Computed values

DFT (PBEsol) predicts that MnFe2C (P2_1/c) (remark: doubtful) has a ΔE_mix vs. Pnma Mn3C and Pnma Fe3C of 14.94 meV/atom.

r²SCAN+SOC gives HfTa3Si2 (110) (Fmm2) (6.6 Å film) a density of electronic states g(E) within roughly 0.2 eV on either side of the Fermi level of 0.819 states/eV per atom.

r2SCAN meta-GGA gives Zr4CuC2N (11-20) (R-3m) (8.2 Å film) a work function Φ of 3.00 eV.

DFT (PBEsol) predicts that a S atom occupying a B lattice site (S(B)) in hexagonal MgB2 (1 in 48) has a density of electronic states g(E) within roughly 0.4 eV on either side of the Fermi level of 0.211 states/eV per atom.

DFT-LDA gives a Cs atom occupying a Ba lattice site (Cs(Ba)) in BaYAgTe3 (Cmcm) (1 in 6) a computed maximum gap around the Fermi energy of 0.721 eV and a computed HOMO-LUMO energy gap ΔEHL of 0.000 eV.

HSE06 hybrid DFT predicts that CsRbK2PdPtTe4 (P1) has a computed band-gap energy of 1.31 eV.

r²SCAN+rVV10 gives LaCo2P2 (100) (P4/nmm) (8.0 Å film) (remark: doubtful) a work function Φ of 3.80 eV.

PET-MAD-S 1.6 (machine-learned potential) predicts that the (100) surface of NaBaAgSnSe4 (I-4) (14.8 Å film) has a γ_surf of 0.27 J/m2.

r2SCAN meta-GGA predicts that a Li atom occupying a Pt lattice site (Li(Pt)) in alpha-Pt2Si (1 in 32) has a density of electronic states g(E) within roughly 0.4 eV on either side of the Fermi level of 0.286 states/eV per atom.

HSE12 gives Ag4Cu (100) (P4/nmm) (8.6 Å film) a computed band-gap energy of 0.00 eV.

SevenNet-l3i5 (machine-learned potential) predicts that Mg8Ag6AlGa (I4/mmm) has a bulk modulus K of 57 GPa.

AM05 gives RbFeMo2O8 (10-10) (P-3) (4.9 Å film) (remark: not the ground state) a largest on-site spin moment of 2.555 Bohr magnetons.

r2SCAN meta-GGA gives a neutral Au monovacancy (V(Au)) (site 2 of 2) in ScAuO3 (Cmmm) (30-atom cell) an average displacement of first-nearest-neighbor atoms away from the defect site of -0.234 Å and a largest host-atom relaxation distance of 0.706 Å.

DD-r²SCANH gives a neutral In monovacancy (V(In)) (site 1 of 2) in CaIn2SnO6 (R3) (30-atom cell) (remark: doubtful: the cell, or its vacuum, may be too small for this result) a computed maximum gap around the Fermi energy of 2.648 eV, a computed HOMO-LUMO energy gap ΔEHL of 2.648 eV and a largest on-site spin moment of 0.860 Bohr magnetons.

r2SCAN meta-GGA gives Tc2P3 (C2/m) a unit-cell parameter a of 12.34 Å, a lattice parameter b of 3.110 Å, a c-axis lattice parameter of 9.012 Å, a mass density of 6.686 g/cc, an avg. NN distance rNN of 2.318 Å and a cell angle beta (conventional cell) of 123.9 °.

revTPSS predicts that the (001) surface of Ba2HfO4 (I4/mmm) (6.7 Å film) has a valence band maximum below the vacuum level of 3.66 eV.